Within PBEsol, an interstitial Br atom (Brᵢ) in indium gallium zinc oxide (P2/m, monoclinic) (with its cations ordered, in the lowest form on its migration path) (remark: a rival form or path lies close; not checked against measurements) is found to have a V_rel (q = +1, E_F = VBM) of 25.8 Å³ and a relaxation volume in charge state +1 with the Fermi level at the conduction band minimum of 29.1 Å³.
The reaction O-SiHMe(OEt)* + H2O → O-SiHMe(OH)* + EtOH (co-reactant's ligand exchange; following O-H* + SiHMe(OEt)2 → O-SiHMe(OEt)* + EtOH; the grafted Si is bonded to one O of the surface) on amorphous SiO2 with 4.1 OH per nm² (1.45 nm² cell) was studied in r2SCAN+rVV10 (remark: one patch of a glass that a learned potential made), where its zero-point energy correction to the activation energy from the adsorbed state equals -0.06 eV, its ZPE correction to the transition state energy, referenced to the separated reactants equals 0.04 eV, its ΔE_ZPE of adsorption, prior to reaction equals 0.09 eV and its zero-point correction to ΔE_rxn, from the separated reactants to the separated products equals 0.09 eV.